{"formula": "a-InGaZnO4 cooled at a rate of 270 × 10¹² K/s", "case": "O atom (bonded to 2 Ga and 2 Zn; 3.07 Å from the defect) at an O vacancy holding two H (charge 0; as two H on metals; the missing O was bonded to 3 Zn; nearest metals Zn at 1.6 Å, Zn at 2.1 Å, Zn at 2.3 Å, Zn at 3.1 Å and In at 3.7 Å)", "xc": "LAK on r2SCAN geometries", "remark": "such values missed their lab check; a learned potential made the glass", "quadrupole coupling C_Q of ¹⁷O [MHz]": 3.40}